## Bi2O2Te(112) [I4/mmm]/Si(111) [Fd-3m] interface, coincidence cell 2
r2SCAN+rVV10 with HSE06 band edges results
valence offset (film less substrate): -0.115 eV
conduction offset (film less substrate): -1.03 eV

## GaS(0001) [P6_3/mmc]/Bi2Te2S(0001) [R-3m] interface
r2SCAN+rVV10 with HSE06 band edges results
valence offset (film less substrate): -0.783 eV
conduction offset (film less substrate): 1.26 eV

## P63/mmc CuAlO2(10-10) on I41/a BaWO4(001)
r2SCAN+rVV10 with HSE06 band edges results
valence offset (film less substrate): 3.07 eV
conduction offset (film less substrate): 0.359 eV

## AlAs(100) [F-43m]/CaTe(100) [Fm-3m] interface
r2SCAN+rVV10 with HSE06 band edges results
valence offset (film less substrate): 0.294 eV
conduction offset (film less substrate): 0.250 eV

## F-43m AlAs(110) on Ia-3 La2O3(110)
r2SCAN+rVV10 with HSE06 band edges results
valence offset (film less substrate): 2.67 eV
conduction offset (film less substrate): -0.264 eV

## Lu2Sn2O7(110) [Fd-3m]/Ge(110) [Fd-3m] interface
r2SCAN+rVV10 with HSE06 band edges results
valence offset (film less substrate): -3.44 eV
conduction offset (film less substrate): 0.337 eV

## PbO(100) [Pbcm]/Ba2PbO4(110) [I4/mmm] interface
r2SCAN+rVV10 with HSE06 band edges results
valence offset (film less substrate): 0.934 eV
conduction offset (film less substrate): 1.42 eV

## PrSF(001) [P4/nmm]/PdS(001) [P4_2/m] interface
r2SCAN+rVV10 with HSE06 band edges results
remark: 4f levels left out
valence offset (film less substrate): -0.358 eV
conduction offset (film less substrate): 0.838 eV

## P21/c Bi2O3(010) on C2/c Nb2O5(100)
r2SCAN+rVV10 with HSE06 band edges results
valence offset (film less substrate): 0.977 eV
conduction offset (film less substrate): -0.0692 eV

## InSe(0001) [P6_3/mmc]/BaTe(100) [Fm-3m] interface
r2SCAN+rVV10 with HSE06 band edges results
valence offset (film less substrate): -0.824 eV
conduction offset (film less substrate): -1.75 eV

## ZrO2(100) [P4_2/nmc]/MgF2(100) [P4_2/mnm] interface, coincidence cell 2
r2SCAN+rVV10 with HSE06 band edges results
valence offset (film less substrate): 2.51 eV
conduction offset (film less substrate): -1.43 eV

## BaCu2Se2(001) [Pnma]/K3OI(110) [Pm-3m] interface
r2SCAN+rVV10 with HSE06 band edges results
valence offset (film less substrate): -0.0935 eV
conduction offset (film less substrate): -0.759 eV

## ZnTe(100) [F-43m]/Na2PtO2(001) [Immm] interface
r2SCAN+rVV10 with HSE06 band edges results
valence offset (film less substrate): 0.178 eV
conduction offset (film less substrate): -0.977 eV

## P-4m2 InGaP2(100) [zincblende (110)] on I4/mmm Na2HgO2(110)
r2SCAN+rVV10 with HSE06 band edges results
valence offset (film less substrate): 2.56 eV
conduction offset (film less substrate): 1.55 eV

## Ca2V2O7(101) [P-1]/ZrO2(100) [Pca2_1] interface
r2SCAN+rVV10 with HSE06 band edges results
valence offset (film less substrate): 0.448 eV
conduction offset (film less substrate): -0.543 eV

## XeIF7(001) [I4/m]/Si(100) [Fd-3m] interface
r2SCAN+rVV10 with HSE06 band edges results
valence offset (film less substrate): -2.22 eV
conduction offset (film less substrate): 1.36 eV